Simulation summary

r2SCAN predicts that La3Zn3Ge2 [Cmcm] has a mean interband ε2 from 800 to 2500 nm of 25. r2SCAN predicts that Sc2PdZn5 [Cmcm] has a formation energy of -0.4 eV per atom. r2SCAN gives Na3Cd2RhO6 [C2/m] a formation energy of -1.3 eV per atom. r2SCAN gives La2Ag4Zn3In [P-4m2] a reflectance (450 nm) of 50 %, a reflectance (550 nm) of 61 %, a reflectance (633 nm) of 64 % and a reflectance (650 nm) of 65 %.